Computed values

* CsRbLi2S2 [P4mm]: SG4 formation energy -1.1 eV per atom
* Ti<sub>3</sub>W<sub>2</sub>Zn [Cmmm]: LDA (remark: doubtful: it includes the strain energy of another functional's geometry) formation energy -0.1 eV per atom
* PbHg3S2Te2 [Amm2]: LDA formation energy -0.2 eV per atom
* LaZr<sub>2</sub>Zn [P4/mmm]: MS-PBEl formation energy 0.0 eV per atom